First-principles data

At the r²SCAN level, GdRhIn2 in Cmcm shows a net moment of 1.86 μB/atom.
According to r²SCAN, ZrRhSi in Pnma has a net moment of 0.00 μB/atom.
At the r²SCAN level, CePtZn in Pnma (remark: the magnetic order is undecided) shows a net moment of 0.34 μB/atom.
At the r²SCAN level, ordered Hf0.125Ti0.875N in Fm-3m shows a net moment of 0.00 μB/atom.
At the r²SCAN+rVV10 level, RbK2Au3P2 in R-3m shows a net moment of 0.00 μB/atom.
At the r²SCAN level, B2 YMg in Pm-3m shows a net moment of 0.00 μB/atom.
At the r²SCAN+U level, CaNi(CO3)2 in R-3 (remark: the magnetic order is undecided) shows a net moment of 0.20 μB/atom.
At the r²SCAN level, NiAs-type NiBi in P63/mmc shows a net moment of 0.00 μB/atom.
At the r²SCAN+rVV10 level, Ba2RhCu in P63/mmc shows a net moment of 0.00 μB/atom.
According to optB86b-vdW, Y2ZnTe in Cmcm has a net moment of 0.00 μB/atom.
According to HSE06, trirutile zinc antimonate has a net moment of 0.00 μB/atom.
According to r²SCAN, TbMnSi in Pnma (remark: 4f moments left out) has a net moment of 0.00 μB/atom.